crystal, system, method, remark, In-O bond length (min) [Å], longest In–O bond length [Å], d(In–C_ads) [Å]
amorphous InGaZnO4 with 6.9 OH per nm², "surface In atom (bonded to 4 O, and to C of the adsorbate; 1.4 Å below the adsorbate-free surface's top heavy atom) beside reacted CO (turned into CHO2 (with OH from the slab, on In and Zn)), coverage 0.86 per nm²", r2SCAN+rVV10, "one small patch, and a learned potential made the glass; the surface is metastable, as it has a lower form; other products may be lower", 2.07, 2.18, 2.24